Computed values

- OH⁻ attack in aqueous solution that breaks the Si–Si bond of Si(OH)-Si below the dimer of a nine-atom Si(100) cluster passivated with hydrogen, 3 further explicit waters, etchant at 1 mol/L, associative path: PBE0-D3(BJ)/SMD//B3LYP-D4 (remark: this method missed its lab check; the change with temperature is unreliable) log10 of the pseudo-first-order Eyring rate constant per bond in s⁻¹ at 80 °C and 1 mol/L etchant 3.8
- hydroxylated m-HfO$_{2}$(-111) slab with 2.3 singly coordinated and 2.3 bridge-bonded OH groups per nm² of surface, Si atom (bonded to 3 H and Si) of intact adsorbed Si2H6, coverage 0.76 per nm²: r²SCAN ΔSCF on r²SCAN+rVV10 geometries (remark: its lab check passed, but had no case like this) Si 2p3/2 binding energy (referenced to the vacuum level of the adsorbate-free surface, calibrated to one measured line) 104.72 eV
- a-InGaZnO$_{4}$ (cooling rate 3 K/ps), O atom (bonded to 3 In; 3.60 Å from the defect) at interstitial H (charge -1; as a hydroxyl; nearest metals Ga at 2.4 Å, In at 2.7 Å, Ga at 2.7 Å, In at 2.9 Å and Ga at 3.2 Å): HSE06 on r²SCAN geometries (remark: such values missed their lab check; a learned potential made the glass; it may ionize in a larger cell; metals trap two of the electrons, and in HSE06 such forms are almost never as stable as charge +1) ¹⁷O quadrupole coupling constant (C_Q) 5.55 MHz
- gaseous TiClBr3⁻, doublet, anion of: tribromochlorotitanium: ωB97X-D3(BJ) stockholder (Hirshfeld) charge on Ti 0.21 e, stockholder (Hirshfeld) charge on Cl -0.29 e, Hirshfeld atomic charge of each Br -0.30 e, Hirshfeld spin population ρ$_{spin}$(Ti) 0.90, Hirshfeld spin population ρ$_{spin}$(Cl) 0.02, per-atom Br Hirshfeld spin population 0.02
- 4H-carborundum, point defect $\mathrm{Cu_{Si}}$, 4H polytype, hexagonal (h) Si site, neutral, 3 unpaired electrons, averaged over directions: r²SCAN + T-matrix and Boltzmann transport (remark: this method missed its lab check; leaves out scattering by the defect's spin or reorientation; rough, as it's largely extrapolated to long waves) 300 K lattice thermal conductivity at a defect density of 1E21 cm-3 85.3 W/m·K
- free-standing α-Al$_{2}$O$_{3}$(0001) thin film (corundum, R-3c, 8 cation layers), indexed on a 4.8 × 4.8 × 13.0 Å cell, with 1 HF taken up on each face per 20 Å² cell: r²SCAN+rVV10 (remark: not checked against measurements; sensitive to the arrangement of H) unsigned vacuum potential jump ΔV$_{vac}$ between opposite faces 0.00 eV, ionisation energy minus that of the adsorbate-free film (taken from the bulk valence band edge, mean of both sides) 2.98 eV
- amorphous SiO$_{2}$ with 4.1×10¹⁴ OH/cm², reaction O-H* + MoCl5 → O-MoCl4* + HCl at a full inhibitor layer of 1,3-diisopropylimidazol-2-ylidene (bound by IiPr + H* → C9H17N2*; 0.7 per nm²), 1.45 nm² cell: optB88-vdW//r²SCAN+rVV10 (remark: not checked against measurements; an unconfirmed saddle; one patch of a glass that a learned potential made; the slab has a lower form) E$_{TS}$ − E(separated reactants) -0.38 eV, barrier height measured from the adsorbed state 1.83 eV, ΔE‡ shift of the TS level by the inhibitor (inhibited − uninhibited, best site on each) 0.24 eV
- aqueous cleavage of the Ti-N bond of Ti(NH2)3-NHTi(NH2)3 (a cluster model of a nitrogen-rich nitride of Ti) by HO2⁻ (keeping its O-O bond), 3 further explicit waters, etchant at 1 mol/L, direct path with no adduct: B3LYP-D4/C-PCM (remark: this method missed its lab check; the metal has fewer neighbors than in many solids, so may react far more easily than its film; the metal may hold too few waters; ωB97M-V's barriers on metals are below measured ones; forms with a further bridge, which can be much lower, were left out) Gibbs free energy increase at 25 °C between the two points that define the ωB97M-V barrier 46.5 kJ mol⁻¹
- uncovered (110) face of molybdenum, Cl atom (in BCl; bonded to B) of reacted BCl3 (split into BCl (on Mo) and 2 × Cl (on Mo)), coverage 0.89 per nm²: RPBE ΔSCF on r²SCAN+rVV10 geometries (remark: not checked against measurements; other products may be lower) Cl 2p3/2 binding energy shift relative to Cl bonded to B in gas-phase BCl$_{3}$ (work function of the adsorbate-free surface added) -3.65 eV
- rutile TiO2 with 2 Y for Ti and 2 F for O in 8 formula units, lowest arrangement found, stress-free, space group P1: r²SCAN+rVV10 (remark: not checked against measurements; the rutile cell is partly reconstructed) Y effective coordination number 6.2, max. Y displacement from ideal site 0.47 Å, max. O displacement from ideal site 0.61 Å, max. F displacement from ideal site 0.45 Å
- rhombohedral CaSi$_{2}$ (calcium disilicide) (space group R-3m, rhombohedral), 0.2 at.% excess Si: r²SCAN + dilute-defect thermodynamics (remark: this method missed its lab check on diffusion in compounds) effective E$_{a}$ of diffusion by the Ca vacancy mechanism at 300 °C, basal plane, sum of formation and migration energies 1.22 eV, effective E$_{a}$ of diffusion by the Si vacancy mechanism at 300 °C, basal plane, sum of formation and migration energies 1.84 eV, in-plane (⟂ c) effective diffusion activation energy at 300 °C, divacancy mechanism, including formation and migration terms 2.13 eV, E$_{a}$,eff(Ca_i, basal, 300 °C), formation + migration 5.87 eV, E$_{a}$,eff(Si_i, basal, 300 °C), formation + migration 2.02 eV
- Si(110), with one H on each top Si atom, reaction AsH3 → AsH2* + H* (opening one of the surface's Si-Si bonds), 1.25 nm² cell: ωB97M-V//r²SCAN+rVV10 (remark: not checked against measurements) adsorbed-product state energy with respect to the isolated reactants 0.04 eV
- the gas-phase reaction cyclo[C(CH3)CH2CH2CH2CH] → cyclo[C(CH3)CHCH2CHCH] + H2: ωB97M-V//PBE0-D3(BJ) (remark: not checked against measurements) ΔH$_{rxn}$ at 298 K 106.2 kJ mol⁻¹
- isolated neutral Be–Pb diatomic system, lowest electronic state found, the interaction energy over the bare nuclei's repulsion: scalar-relativistic r²SCAN (remark: not checked against measurements) screening function at an interatomic distance of 0.45 Å 0.0722, screening function at an interatomic distance of 0.5 Å 0.0599, screening function at an interatomic distance of 0.6 Å 0.0426, screening function at an interatomic distance of 0.7 Å 0.0301
- *Al(CH₃)₂ClI + *TiI₃ → *Ti(CH₃)I₃ + *Al(CH₃)ClI on Al-terminated Al₃Ti(110): RPBE//rev-vdW-DF2 (remark: this method puts whole depositions too far uphill) surface reaction energy ΔE, each adsorbate in its own cell -0.07 eV
- amorphous indium-gallium oxide (1:1 In:Ga), O atom (neighbours Ga at 1.82 Å (which has 4 O), In at 2.03 Å (6 O), In at 2.16 Å (6 O)), defect-free, quenched sample 4, 1 eV broadening, energy scale calibrated to ZnO's measured peak: r²SCAN with half a core hole (remark: not checked against measurements; a learned potential made the glass) O K-edge σ$_{abs}$ at peak 1 of 4 0.94 Mb, oxygen K-edge photoabsorption cross section at peak 2 of 4 0.97 Mb, photoabsorption cross-section σ at the 3rd of 4 O K-edge peaks 0.89 Mb, O K-edge absorption cross section at the 4th of 4 peaks 0.37 Mb